When tetragonal Ni₄Pd (space group I4/mmm) is calculated with r2SCAN meta-GGA, the r2SCAN saturation magnetization μ_0M_s is 0.68 T.

When Fe3SnSi2 (space group P6/mmm) is calculated with r2SCAN meta-GGA, the r2SCAN saturation magnetization μ_0M_s is 0.00 T.

When hexagonal Y₆MnBi₂ (space group P6̄2m) is calculated with r2SCAN meta-GGA, the r2SCAN saturation magnetization μ_0M_s is 0.06 T.

When rhombohedral ZnCoF₆ (space group R3̄) is calculated with r2SCAN meta-GGA, the r2SCAN saturation magnetization μ_0M_s is 0.00 T.